rhombohedral Zn4SSe2Te (R3m, No. 160)
functional: r²SCAN
effective mass of electrons: 0.14 m_0

monoclinic Cd4SeTe2S (Pm, No. 6)
functional: r²SCAN
effective mass of electrons: 0.10 m_0

orthorhombic CdAt2 (Fdd2, No. 43)
functional: optPBE-vdW
effective mass of electrons: 0.17 m_0

trigonal Li2BaSrBi2 (P-3m1, No. 164)
functional: r²SCAN
effective mass of electrons: 0.37 m_0

tetragonal Rb2ZrCl4Br2 (I4/m, No. 87)
functional: mTASK
remark: doubtful
effective mass of electrons: 3.46 m_0

trigonal Li6SnSi2F18 (P3, No. 143)
functional: optB88-vdW
effective mass of electrons: 1.49 m_0

monoclinic Ca6Si2SO (C2/m, No. 12)
functional: mTASK
effective mass of electrons: 0.31 m_0

tetragonal CuAlTeS (P-4, No. 81)
functional: r²SCAN
effective mass of electrons: 0.20 m_0